DFT results

Calculations on ScGe (space group I4_1/amd, #141) with DFT-PBEsol yield an electronic density of states near the Fermi level (within about 0.2 eV) of 0.700 states/eV per atom.

With DFT-PBEsol, we obtain for a (010) slab of Pb3S2Se (space group P2_1/m, #11) (12.0 Å film) a theoretical direct band gap of 0.998 eV.

With r2SCAN+D3(BJ), we obtain for the neutral oxygen vacancy (site 6 of 7) in CuBaP2O7 (space group P-1, #2) (44-atom cell) a theoretical electronic gap between occupied and empty levels of 0.934 eV.

With rev-vdW-DF2, we obtain for SnSTe (space group Pmc2_1, #26) an electronic density of states near the Fermi level (within about 0.4 eV) of 0.292 states/eV per atom.